Computed values

Neutral La on the Pd site (site 2 of 3) in La₂Pd₄Zn₃In (No. 115) (30-atom supercell, elemental reference states) was studied in DFT-PBEsol (remark: doubtful: the cell's symmetry or starting geometry may have kept it from a lower structure), where its formation enthalpy equals 1.87 eV.
Within DFT-r2SCAN, Mg₄In₄Sn(001) surface (No. 139) (slab thickness = 8.8 Å) is found to have a surface energy σ of 0.60 J/m^2.
MgRuNiGa (Pmmm) was studied in DFT-HSE06, where its electronic DOS in a window of about ±0.4 eV centered on the Fermi energy equals 0.269 states/eV per atom.
Within MS1, substitutional Ag on the Ge site in thortveitite-type Sc₂Ge₂O₇ (sublattice concentration 1/6) (remark: doubtful: it includes the strain energy of another functional's geometry) is found to have a ΔE_sub of 7.10 eV.
Within HSEsol, a (112̄0)-oriented slab of La₄N₂O (thickness ≈ 9 Å, indices referred to the ordered cell, Gd substituted for the outermost La) is found to have a largest single-site spin moment (m_max) of 6.997 μ_B.
Within optB88-vdW, substitutional Cl on the Se site (site 2 of 4) in HfSnS₂Se₂ (No. 156) (sublattice concentration 1/16) is found to have a calculated energy of the lowest unoccupied state relative to the highest occupied state of 0.000 eV.
Substitutional Fe on the Co site (next to 6 Al, 2 Co and 4 Ta) in Ta₂Co₃Al₃ (No. 115) (sublattice concentration 1/12) was studied in DFT-r2SCAN, where its electronic DOS in a window of about ±0.4 eV centered on the Fermi energy equals 0.651 states/eV per atom, its degree of spin polarisation around EF equals -23.94 %, its net spin magnetization integrated over the cell equals 19.68 μ_B and its largest single-site spin moment (m_max) equals 2.623 μ_B.
A 2D sheet of PbFAt (No. 129) (N = 2 layers) was studied in rev-vdW-DF2, where its cleavage energy Ecl equals 0.25 J/m^2.
Substitutional Au on the Ni site (site 1 of 3) in Cr₃Ni₅ (No. 65) (sublattice concentration 1/20) was studied in vdW-DF-C09 (remark: doubtful), where its electronic DOS in a window of about ±0.4 eV centered on the Fermi energy equals 1.219 states/eV per atom, its degree of spin polarisation around EF equals 34.24 %, its net spin magnetization integrated over the cell equals 8.898 μ_B and its largest single-site spin moment (m_max) equals 1.667 μ_B.
Within DFT-r2SCAN, MgNi₂Pd₂Ag₄ (No. 71) (remark: doubtful: the cells may be in different spin or electronic states, so their differences needn't come from the stated change) is found to have a mixing energy relative to MgPd₄Ag₄ and MgNi₄Ag₄ in the I4/mmm structure of 24.6 meV/atom.
Substitutional Ga on the Ge site in β-SrGeP₂O₈ (sublattice concentration 1/4) was studied in DFT-r2SCAN, where its ΔE_sub equals 1.26 eV.
TaNbCo(110) surface (No. 69) (slab thickness = 4.3 Å) was studied in HSE12, where its calculated band gap equals 0.00 eV.
Within N12, ZrIrGa₂(110) surface (No. 63) (slab thickness = 7.7 Å) (remark: doubtful: it includes the strain energy of another functional's geometry) is found to have a surface energy σ of 2.28 J/m^2.
Within DFT-r2SCAN, Hf₂Ti₂BiSb(100) surface (No. 107) (slab thickness = 4.0 Å) is found to have a surface energy σ of 1.55 J/m^2.
Within r²SCAN+SOC, substitutional Si on the Pt site in B20 PtAl (No. 198) (x_Si = 6.25%) is found to have an electronic DOS in a window of about ±0.4 eV centered on the Fermi energy of 0.212 states/eV per atom.
Within DFT-PBEsol, substitutional Re on the Ti site in α-Ti₂O₃ (sublattice concentration 1/16) is found to have an electronic DOS in a window of about ±0.4 eV centered on the Fermi energy of 0.515 states/eV per atom.
Co₆Zn₂C (No. 123) was studied in DFT-PBEsol, where its electronic DOS in a window of about ±0.4 eV centered on the Fermi energy equals 1.156 states/eV per atom, its degree of spin polarisation around EF equals -62.61 % and its largest single-site spin moment (m_max) equals 1.532 μ_B.
The (11-20) surface of Na4AgCl5 (R-3m) (7.9 Å film) was studied in HSE12, where its calculated band gap equals 4.76 eV.
Within DFT-PBEsol, Mg6ZnGa (Fmmm) (remark: doubtful: it relaxed to a cell whose proportions differ from the given one's by over 8%) is found to have an electronic DOS in a window of about ±0.4 eV centered on the Fermi energy of 0.394 states/eV per atom.
Within DFT-r2SCAN, Sc₃Cu₂AgSe₆ (No. 162) is found to have an effective mass of electrons of 0.47 m_e.
Within DFT-PBEsol, the (010) surface of Hf3P (Cmcm) (5.1 Å film) is found to have a work function φ of 4.12 eV.
A neutral In-on-Sr antisite (site 1 of 2) in Sr3ScIn12 (P4/mmm) (32-atom cell) was studied in mTASK, where its electronic DOS in a window of about ±0.4 eV centered on the Fermi energy equals 0.423 states/eV per atom.
A neutral In vacancy in SrAu₄ZnIn (No. 119) (28-atom simulation cell) was studied in DFT-r2SCAN, where its mean radial shift ⟨Δr⟩ of the defect's first neighbours (negative if inward) equals -0.193 Å and its max. displacement of host atoms equals 0.871 Å.
ordered Zr₀.₂₅Ti₀.₇₅N(100) surface (No. 139) (slab thickness = 10.8 Å) was studied in DFT-PBEsol, where its surface energy σ equals 1.44 J/m^2.
ScHf₃Te₈ (No. 12) was studied in r²SCAN+D3(BJ), where its cell volume per atom equals 31.3 Å3/atom.
Within DFT-r2SCAN, ZnPb3Se4 (Pm-3m) (remark: doubtful: the cell and its end members may not have kept one structure) is found to have a mixing energy relative to PbSe and ZnSe in the Fm3̄m structure of 122.3 meV/atom.
Within DFT-HSE06, HfCuGe₂ (No. 129) is found to have an electronic DOS in a window of about ±0.4 eV centered on the Fermi energy of 0.305 states/eV per atom.
Substitutional Pb on the Lu site in LiLuC₂O₆ (No. 148) (sublattice concentration 1/4) was studied in optB88-vdW (remark: doubtful: it includes the strain energy of another functional's geometry), where its ΔE_sub equals 7.57 eV.
Within DFT-HSE06, Ba₂PtAl₂(112̄0) surface (No. 166) (slab thickness = 6.4 Å) (remark: doubtful: it includes the strain energy of another functional's geometry) is found to have a surface energy σ of 0.64 J/m^2.
The (001) surface of Ni6Cu5Al (Immm) (16.0 Å film) was studied in DFT-r2SCAN, where its work function φ equals 4.81 eV.
Experiment gives bulk MoAs2 (C2/m) a band gap of 0 eV (a metal, no gap). MoAs₂(110) surface (No. 12) (slab thickness = 12.1 Å) was studied in TASK, where its calculated band gap equals 0.00 eV.
Sc substituting for Pt in Pt2In3 (P-3m1) (1 in 12) was studied in DFT-PBEsol, where its electronic DOS in a window of about ±0.4 eV centered on the Fermi energy equals 0.308 states/eV per atom.